Simulation summary

Formula & Space group & Case & Theory & Remark & Result & expt. \\
\hline
Ti2Ni-type Hf$_{2}$Pt & - & - & hybrid DFT (HSE06) & doubtful: it includes the strain energy of another functional's geometry & energy of formation -0.92 eV per atom & - \\
Fe5Ge & P-3m1 & (11-20) surface, 8.0 Å film & hybrid DFT (HSE06) & - & calculated band gap 0.00 eV & - \\
ordered TiIrCoGa$_{0.5}$Al$_{0.5}$ & P$\bar{4}$m2 & substitutional Mg impurity at the Ti site ($\mathrm{Mg_{Ti}}$) (site 1 of 2), 1 of 8 replaced & DFT-PBEsol & - & density of states within about 0.4 eV of the Fermi level 0.444 states/eV per atom; spin polarisation near the Fermi level 46.41 %; net spin moment of the cell 6.013 μB; largest spin moment on one atom 0.822 μB & - \\
GeBrAt & P3m1 & neutral vacant At site ($\mathrm{Vac_{At}}$), simulation box of 27 atoms & hybrid DFT (HSE06) & - & calculated widest gap near the Fermi level 1.345 eV; calculated gap between filled and empty levels 0.209 eV; largest spin moment on one atom 0.116 μB & - \\
K$_{2}$CaSnO$_{4}$ & P2/m & neutral antisite K on the Ca sublattice ($\mathrm{K_{Ca}}$), 32-atom cell, μ$_{i}$ = μ$_{i}$(pure element) & DFT (LDA) & doubtful: it includes the strain energy of another functional's geometry & defect formation energy 5.35 eV & - \\
Zr2NbBi & P4/mmm & (110) surface, 12.9 Å film & HSE03 & - & calculated band gap 0.00 eV & - \\
cubic GaSb & - & - & B3PW91 & - & calculated widest gap near the Fermi level 0.966 eV; calculated gap between filled and empty levels 0.966 eV & band gap 0.7 eV (ZnS type, 298 K) \\
TiNbRh$_{6}$In$_{4}$ & I4/mmm & - & r2SCAN+rVV10 & - & density of states within about 0.4 eV of the Fermi level 0.671 states/eV per atom & - \\
Sc$_{6}$Sb$_{2}$As$_{3}$Te & C2/m & - & hybrid DFT (HSE06) & - & density of states within about 0.4 eV of the Fermi level 0.219 states/eV per atom & - \\
ZrCu$_{6}$Ga$_{6}$ & C2/m & - & r2SCAN+SOC & - & density of states within about 0.4 eV of the Fermi level 0.246 states/eV per atom & - \\
RuRh2Ga3 & P4/mmm & neutral Ga vacancy (14-fold site), 24-atom cell, from the pure elements & r2SCAN+rVV10 & - & defect formation energy 2.87 eV & - \\
SrNi$_{4}$P$_{2}$ & - & film, in (001) orientation,, thickness t ≈ 9 Å (ordered-cell indices) & hybrid DFT (HSE06) & doubtful: this k-mesh is coarse for a metal & work function 3.60 eV & - \\